crystal & symmetry & system & method & remark & result \\
\hline
InSc$_{2}$YN$_{4}$ & P4mm, #99 & ε$_{biax}$ = +2.25% in the (001) plane & PBEsol on HSE06 bands with spin–orbit coupling & doubtful & spherically averaged electron mobility μ$_{n}$ (300 K) 130.3 cm2/V·s; mean mobility of electrons parallel to the strained plane at T = 300 K 195.2 cm2/V·s; electron mobility μ$_{e}$ normal to the strain plane at 300 K 0.564 cm2/V·s \\
CaMnC2O6 & R-3 & - & HSE06 hybrid DFT & - & computed band gap E$_{g}$ 5.48 eV \\
InMnNO & Pmc2$_{1}$, #26 & in the MgInNO lattice & r2SCAN meta-GGA & - & magnetic moment per atom 1.23 μB/atom \\
SnGe$_{2}$Si$_{2}$ & Imm2, #44 & - & PET-OMAD-S (machine-learned potential) & - & cell volume per atom 23.7 Å³/atom \\
LuMo5 & P4/mmm & - & optB88-vdW & - & cell volume per atom 17.1 Å³/atom \\
Nb2Fe & P-3m1 & - & MACE-MPA-0 (machine-learned potential) & without LO-TO splitting & ω$_{max}$(Γ) 244 cm-1 \\
ThSi2-type yttrium disilicide & - & - & r2SCAN meta-GGA & - & density of states within about 0.2 eV of the Fermi energy 0.404 states/eV per atom \\
Ni$_{2}$Mo & P6/mmm, #191 & - & DFT-LDA & - & formation energy from the elements -0.10 eV/atom \\
Al$_{2}$Y$_{6}$O & Fm$\bar{3}$m, #225 & - & DFT (PBEsol) & - & formation energy from the elements -0.86 eV/atom \\
Ta$_{2}$Nb$_{2}$CN$_{2}$ & Imm2, #44 & - & DFT-LDA & - & density of states within about 0.2 eV of the Fermi energy 0.441 states/eV per atom \\
Sc3InN4 & Cmmm & +3% biaxial strain in the (001) plane & DSH & - & computed band gap E$_{g}$ 1.90 eV \\
Al$_{3}$RhWTi & Amm2, #38 & - & HSE06 hybrid DFT & - & density of states within about 0.2 eV of the Fermi energy 0.333 states/eV per atom \\